PET-OMat-S (machine-learned potential) gives NiPtSi$_2$Ti$_2$ in P$\bar{4}$m2, #115 an energy relative to the composition-weighted average of TiNiSi and TiPtSi in their F$\bar{4}$3m forms of 10.58 meV atom⁻¹.